At the LDA level, polar o-ZrO2 with 6.25% of the cations replaced by Ga and 1.56% of the O sites left vacant as compensation (polar-phase (001) in-plane lattice, ε∥ = -1%, this phase in its lowest-energy epitaxial orientation, single quasirandom Zr30Ga2O63 supercell) (remark: not checked against measurements) shows an energy relative to the polar orthorhombic Pca2_1 film of 0.0 meV per formula unit.
According to PBEsol, Ca-doped antipolar orthorhombic Pbca Hf0.5Zr0.5O2 with 6.25% Ca on the cation sites and 3.12% charge-compensating O vacancies on the O sites (polar-phase (111) in-plane lattice, ε∥ = 0%, this phase in its lowest-energy epitaxial orientation, single quasirandom Hf15Zr15Ca2O62 supercell) (remark: not checked against measurements) has an energy relative to the polar orthorhombic Pca2_1 film of -14.4 meV per formula unit.
According to r²SCAN+rVV10, antipolar orthorhombic (Pbca) HfO2 with Y on 12.5% of the cation sites and compensating vacancies on 3.12% of the O sites (clamped to the polar phase's (111) plane at +2% biaxial strain, in its own lowest orientation, one quasi-random Hf28Y4O62 cell) (remark: not checked against measurements) has an energy relative to the polar orthorhombic Pca2_1 film of -13.0 meV per formula unit.
According to LDA, antipolar orthorhombic (Pbca) Hf0.5Zr0.5O2 with Sn on 6.25% of the cation sites (clamped to the polar phase's (111) plane at -2% biaxial strain, in its own lowest orientation, one quasi-random Hf15Zr15Sn2O64 cell) (remark: not checked against measurements) has an energy relative to the polar orthorhombic Pca2_1 film of -23.1 meV per formula unit.
According to LDA, P21/c Hf0.5Zr0.5O2 with 3.12% of the cations replaced by Sr, charge-balanced by O vacancies at 1.56% site concentration (polar-phase (001) in-plane lattice, ε∥ = +2%, this phase in its lowest-energy epitaxial orientation, single quasirandom Zr16Hf15SrO63 supercell) (remark: not checked against measurements) has an energy relative to the polar orthorhombic Pca2_1 film of -60.1 meV per formula unit.
At the r2SCAN level, polar o-HfO2 with 6.25% of the cations replaced by La and 1.56% of the O sites left vacant as compensation (polar-phase (001) in-plane lattice, ε∥ = -1%, this phase in its lowest-energy epitaxial orientation, single quasirandom Hf30La2O63 supercell) (remark: not checked against measurements) shows an energy relative to the polar orthorhombic Pca2_1 film of 0.0 meV per formula unit.
According to r²SCAN+rVV10, HfO2 with the monoclinic P21/c structure and 6.25% cationic substitution by Sn (polar-phase (111) in-plane lattice, ε∥ = 0%, this phase in its lowest-energy epitaxial orientation, single quasirandom Hf30Sn2O64 supercell) (remark: not checked against measurements; the monoclinic phase is strongly distorted) has an energy relative to the polar orthorhombic Pca2_1 film of 31.6 meV per formula unit.
At the r²SCAN+rVV10 level, polar orthorhombic (Pca21) Hf0.5Zr0.5O2 (polar-phase (011) in-plane lattice, ε∥ = 0%, this phase in its lowest-energy epitaxial orientation, single quasirandom Hf16Zr16O64 supercell) (remark: not checked against measurements) shows an energy relative to the polar orthorhombic Pca2_1 film of 0.0 meV per formula unit.
At the HSE06 on r²SCAN+rVV10 geometries level, tetragonal (P42/nmc) Hf0.5Zr0.5O2:Y with Y at a cation-site fraction of 12.5% and compensating V_O at an O-site fraction of 3.12% (polar-phase (111) in-plane lattice, ε∥ = 0%, this phase in its lowest-energy epitaxial orientation, single quasirandom Hf14Zr14Y4O62 supercell) (remark: the same calculation in r2SCAN+rVV10 missed its lab check; the tetragonal cell is distorted, and is tetragonal only on average) shows an energy relative to the polar orthorhombic Pca2_1 film of -15.8 meV per formula unit.
At the r2SCAN level, Sr-doped antipolar orthorhombic Pbca Hf0.5Zr0.5O2 with 6.25% Sr on the cation sites and 3.12% charge-compensating O vacancies on the O sites (polar-phase (001) in-plane lattice, ε∥ = 0%, this phase in its lowest-energy epitaxial orientation, single quasirandom Hf15Zr15Sr2O62 supercell) (remark: not checked against measurements) shows an energy relative to the polar orthorhombic Pca2_1 film of -18.4 meV per formula unit.
At the LDA level, monoclinic (P21/c) Hf0.5Zr0.5O2 with Ba on 3.12% of the cation sites and compensating vacancies on 1.56% of the O sites (clamped to the polar phase's (001) plane at -1% biaxial strain, in its own lowest orientation, one quasi-random Zr16Hf15BaO63 cell) (remark: not checked against measurements) shows an energy relative to the polar orthorhombic Pca2_1 film of -19.5 meV per formula unit.
At the HSE06 on r²SCAN+rVV10 geometries level, Y,Nb co-doped antipolar orthorhombic Pbca ZrO2 with 6.25% Y and 6.25% Nb on the cation sites (polar-phase (001) in-plane lattice, ε∥ = +2%, this phase in its lowest-energy epitaxial orientation, single quasirandom Zr28Y2Nb2O64 supercell) (remark: not checked against measurements) shows an energy relative to the polar orthorhombic Pca2_1 film of -3.5 meV per formula unit.
According to LDA, antipolar orthorhombic (Pbca) HfO2 with Ca on 6.25% of the cation sites and compensating vacancies on 3.12% of the O sites (clamped to the polar phase's (111) plane at -2% biaxial strain, in its own lowest orientation, one quasi-random Hf30Ca2O62 cell) (remark: not checked against measurements) has an energy relative to the polar orthorhombic Pca2_1 film of -24.0 meV per formula unit.